DFT results

r2SCAN with HSE06 band edges predicts that K replacing Ba (K_Ba) in MgSr2BaSi2O8 (P-3m1) (remark: further charges may be stable) has a (-1/0) acceptor level above the valence band of 1.32 eV and a (-1/0) acceptor level below the conduction band of 5.34 eV.